First-principles data

r2SCAN predicts that ordered Hf₀.₅Zr₀.₅Ag₄ (C2/m) (+3.6% strain along [100], no Poisson relaxation) has a mean nearest-neighbour (NN) spacing of 2.905 Å, a minimum first-shell distance around Zr of 2.949 Å and a maximum distance from Zr to its first-shell neighbors of 3.044 Å.
PBEsol gives KMgIrCl6 (P312) (on the lattice of RbMgIrCl6) a mean nearest-neighbour (NN) spacing of 2.462 Å and an average of the 6 shortest interatomic distances from the K site of 3.242 Å.
r2SCAN predicts that ordered RuGe₀.₅Si₀.₅ (P2₁) (+2.4% biaxial (010) strain at constant perpendicular cell length) has a mean nearest-neighbour (NN) spacing of 2.428 Å, a minimum first-shell distance around Ru of 2.414 Å and a maximum distance from Ru to its first-shell neighbors of 3.010 Å.